Calculated properties

DFT (r2SCAN) gives MgZn3S4 (R-3) a volume of 18.8 Å³/atom.